low-density amorphous structure of InGaZnO$_{4}$ at 4.75 grams per cubic centimetre, O atom (bonded to 1 In and 2 Zn at 1.91 to 2.09 Å), melt-quench model no. 2, without defects by LAK on r2SCAN geometries (remark: such values missed their lab check; a learned potential made the glass) -> quadrupole coupling C_Q of ¹⁷O 4.84 MHz